DFT-r2SCAN run on trigonal Al₄TiC₄ (No. 164) finished: volume = 11.1 Å³/atom
r2SCAN+rVV10 run on cubic AsTe (110) surface (No. 225) finished: E_surf = 0.50 J/m2